DFT results

Q: What does HSE06+D3(BJ) give for C4H10Br2CuN10 in P-1?
A: The magnetic moment is 0.04 μ_B/atom.

Task: estimate the HSEsol result for MnFe8Co3Pt4 in P4mm, tetragonal.
Answer: magnetic moment 2.22 μ_B/atom

Task: estimate the MGGAC result for C4H24Cl2N8NiO8Se4 in P-1, triclinic.
Answer: magnetic moment 0.04 μ_B/atom

Q: What does r²SCAN give for RaSrCaFeO6 in F-43m, cubic?
A: The magnetic moment is 0.40 μ_B/atom.

Q: What does r²SCAN give for FePdAs in P4/nmm?
A: The magnetic moment is 0.93 μ_B/atom.

Q: What does r2SCAN+rVV10 give for CoPtBr6 in C2/m (spins alternating (110) planes)?
A: The magnetic moment is 0.00 μ_B/atom.

Task: estimate the MGGAC result for Ru2Co2Ag in I4mm, tetragonal (remark: doubtful).
Answer: magnetic moment 0.81 μ_B/atom

Q: What does r²SCAN give for CoRh2Se4 in C2/m (+5.4% shear strain between [001] and [010])?
A: The magnetic moment is 0.26 μ_B/atom.

Task: estimate the r2SCAN+SOC result for Sr3MnO in Pm-3m, cubic.
Answer: magnetic moment 0.99 μ_B/atom

Q: What does PBEsol give for Mn2Pd3 in I4/mmm, tetragonal (↑↑↓ spin order)?
A: The magnetic moment is 0.57 μ_B/atom.

Task: estimate the TM result for NbMo2Se4Te2 in P-6m2, hexagonal (ε_[11-20] = +0.8%, uniaxial).
Answer: magnetic moment 0.07 μ_B/atom

Q: What does r2SCAN+rVV10 give for Ni3In in P63/mmc, hexagonal (at 12 gigapascals)?
A: The magnetic moment is 0.21 μ_B/atom.